First-principles data

Within PBE, InFe6Ge6 in P6/mmm is found to have a largest spin moment on one atom of 1.940 μB.